Computed values

Ru (ruthenium) (Fm-3m), triaxial tension, σ1 = σ2 = σ3 by RPBE (remark: past the first instability in r2SCAN) -> hydrostatic tensile stress at a mean linear strain of 16% 41.3 GPa, hydrostatic tensile stress at a mean linear strain of 18% 40.1 GPa
LiNbO3 (R3c), LiNbO3-type structure, in hydrostatic tension by r²SCAN (remark: past the first instability in r2SCAN) -> hydrostatic tensile stress at a mean linear strain of 4% 8.78 GPa
WC (tungsten carbide) (P-6m2), WC-type structure, under hydrostatic tension by RPBE (remark: past the first instability in r2SCAN) -> hydrostatic tensile stress at a mean linear strain of 12% 59.0 GPa, hydrostatic tensile stress at a mean linear strain of 14% 60.3 GPa, hydrostatic tensile stress at a mean linear strain of 16% 60.3 GPa, hydrostatic tensile stress at a mean linear strain of 18% 59.4 GPa, hydrostatic tensile stress at a mean linear strain of 20% 57.9 GPa